DFT results

When In2CdS4 in Fd-3m, No. 227 (temperature: 300, mass of: Cd, mass: 200.6) is calculated with Boltzmann equation in r2SCAN+rVV10, with Cd's mass set to 200.6, the wave-like tunneling fraction of the lattice thermal conductivity at 300 K from the Boltzmann transport equation in r2SCAN with the mass of one element altered is 6.67 %, the 4-phonon to total scattering rate ratio τ_4ph⁻¹/τ_tot⁻¹ for heat-carrying modes with one element's mass rescaled (phonon BTE, r2SCAN, 300 K) is 9.1 %, the phonon mean free path at 50% cumulative lattice thermal conductivity at 300 K (BTE, r2SCAN, one element's mass changed) is 124.9 nm, the lattice thermal conductivity along the a axis at 300 K from the Boltzmann transport equation in r2SCAN with the atomic mass of one element changed is 5.07 W/m·K, the r2SCAN lattice thermal conductivity κ_lat in the b direction at 300 K from the Boltzmann transport equation with one element's mass altered is 5.07 W/m·K and the κph ∥ c (300 K, phonon BTE, DFT-r2SCAN, modified mass for one element) is 5.07 W/m·K.

When ordered HgSe0.75S0.25 in P3221, No. 154 is calculated with r2SCAN, the E_f is -0.25 eV/atom.